First-principles data

At the r2SCAN+rVV10 level, C22H16Cl2N6O4 in P-1 shows a field gradient Vzz (Cl) of 36.6 ×10²¹ V/m², a field gradient's asymmetry (Cl) of 0.14, a quadrupole coupling size (Cl) of 72.4 MHz and a highest NQR line (Cl) of 36.3 MHz.
At the r²SCAN level, double perovskite Ba₂NbO₆Sc shows an elastic constant (C11) of 296 GPa, an elastic constant (C12) of 92.5 GPa and an elastic constant (C44) of 99.9 GPa.